Computed values

Pb2NiN2 in I4/mmm by DFT (LDA) -> density of states within about 0.2 eV of the Fermi level 0.691 states/eV per atom
monoclinic ZnAu7 in P2/m, -0.75% [010] uniaxial strain by MACE-MPA-0 (machine-learned potential) -> energy relative to the unstrained cell 0.119 meV/atom, uniaxial stress, positive in tension -0.289 GPa
monoclinic TaAuO4 in P2/c by SevenNet-0 (machine-learned potential) -> shear modulus (Hill average) 21.25 GPa, Young's modulus (Hill average) 56.18 GPa, Poisson's ratio (Hill average) 0.322, longitudinal speed of sound in a polycrystal 3.005 km/s, transverse speed of sound in a polycrystal 1.541 km/s, elastic Debye temperature 214.9 K
SnSiO4 in I-4 by DFT-r2SCAN -> mean electron effective mass 0.60 m_e